First-principles data

## SiO$_2$/relaxed Si$_{0.25}$Ge$_{0.75}$(001), Ge atom (bonded to 1 Si at 2.47 Å and 2 Ge at 2.47 to 2.48 Å; 0.0 Å from the defect's centre; 0.5 Å into the Si0.25Ge0.75 from the interface) at a Ge dangling bond (backed by two Ge and one Si) (charge 0; spin moment 1 μB; 0.5 Å into the Si0.25Ge0.75 from the interface) in a stack
HSE06 results
remark: one small model of the interface; the alloy is an ordered stand-in
q$_{IAO}$(Ge) in the ground state: -0.07 e